| Crystal | Space group | System | Functional | Remark | Result |
|---|---|---|---|---|---|
| the reaction SiCl4* → SiCl3* + Cl* on Si-terminated Mo3Si(110) precovered with 4.4 Cl per nm² | - | 1.35 nm² cell | r2SCAN+rVV10//rev-vdW-DF2 | the same calculation in rev-vdW-DF2 missed its lab check on clean surfaces' barriers; DFT didn't follow the whole path; it binds differently on the clean surface; the clean surface's value is doubtful | energy of the transition state less that on the clean surface, both relative to the gas -0.15 eV |
| the gas-phase ion-pair formation e⁻ + Sc(allyl)3 → Sc(allyl)2⁺ + allyl⁻ + e⁻ | - | - | PBE0-D3(BJ)//ωB97X-D3(BJ) | not checked against measurements | thermochemical threshold energy at 0 K 7.72 eV |
| the reaction Ru(CH2CHCHCH2)(PhEt)* + O* → Ru(PhEt)* + CH2CHCHCH2O* on Ru(10-11) | - | PhEt: ethylbenzene | harmonic transition-state theory on optB88-vdW//rev-vdW-DF2 | the same calculation in rev-vdW-DF2 missed its lab check on barriers; an adsorbate's ring lies on the surface, and has nearly left its metal; the barrier may be far too high, as the path may not begin at the reactant's lowest pose; an earlier saddle may be higher | log10 of the forward rate constant in s⁻¹ (200 °C, per site at unit coverages) -8.7; log10 of the forward rate constant in s⁻¹ (300 °C, per site at unit coverages) -4.8; log10 of the forward rate constant in s⁻¹ (400 °C, per site at unit coverages) -2.0 |
| amorphous oxide of In and Ga in the atomic ratio 2:1 | - | O atom (neighbours Ga at 1.90 Å (which has 5 O), Ga at 1.98 Å (6 O), In at 2.25 Å (6 O), In at 2.29 Å (6 O)), defect-free, quenched sample 2, 1 eV broadening, energy scale calibrated to ZnO's measured peak | r2SCAN with half a core hole | not checked against measurements; a learned potential made the glass | peak cross-section of the O K-edge absorption (1st of 2 peaks) 1.13 Mb; peak cross-section of the O K-edge absorption (2nd of 2 peaks) 1.08 Mb |
| V_O defect in the interface region of a-Al2O3 on a-SiO2 | - | 0.5 Å into the amorphous SiO2 from interface 1, total charge 0, reaction: the O vacancy + H2 → 2 H on its cations | HSE | one path at one site in one model; not checked against measurements | energy of the initial state relative to the neutral site alone and H2 in the gas 0.02 eV; energy of the transition state relative to the neutral site alone and H2 in the gas 2.46 eV; energy of the final state relative to the neutral site alone and H2 in the gas -0.29 eV |
| Mo2C | Pbcn | (100) surface, ζ-Fe2N-type structure, axes a < c < b, 18.9 Å slab, relaxed in the 1×1 cell, a cut that shares one atomic plane's atoms between the two sides, with C outermost on both sides, for the Mo atom 0.95 Å below the outermost atom | r²SCAN | - | outward displacement from the bulk site -0.08 Å; lateral displacement from the bulk site 0.09 Å; Bader charge 0.89 e; shortest Mo-C distance 2.01 Å |
| diamond cubic Si | Fd-3m | In on Si's site next to interstitial Ni, charge 0, spin 1/2, about Cs symmetry, nucleus: Ni with 5 Si at 2.27 to 2.37 Å and 1 In at 2.53 Å, part of the defect and with the most spin | r2SCAN on HSE06 geometries | not checked against measurements | quadrupole coupling eQVzz/h of ⁶¹Ni -4.75 MHz |
| H/Ge(100)-(2×1) with H-Ge-Ge-H dimers | - | etch step (*Ge)2Ge(OH)2 + H2O(g) + NH3(g) → (*Ge)Ge(OH)3 + *GeH + NH3(g) (H2O breaking the Ge-Ge back bond, with NH3 as the proton's relay; once the site has reacted with 1 H2O), 1.28 nm² cell | r2SCAN+rVV10 | the saddle covers only a later part of the step | change in the cell's outward dipole (at the transition state, from the surface before the step) 0.19 e Å; Hirshfeld charge of the reacting O atom (at the transition state) -0.29 e; Hirshfeld charge of the reacting N atom (at the transition state) -0.17 e |